Calculated properties

Compound	Symmetry	System	Theory	Result
Zn2SiO4-III	Pnma	(210) surface	PBEsol	specific surface energy 0.73 J m-2
Be₆Al₂O₉ (beryllium aluminum oxide)	P3̄1m	(112̄0) slab	r2SCAN	IP 6.14 eV
LaF₂ (lanthanum difluoride)	I4/mmm	-	r2SCAN	net magnetic moment μ 0.00 μ_B/atom
Sc₃Co₃SnSi₂ (scandium cobalt tin silicide)	P6̄2m	-	r2SCAN	crystallographic density Dx 5.60 g/cm³; E_coh 4.88 eV per atom; density of states at the Fermi level 0.317 per eV per atom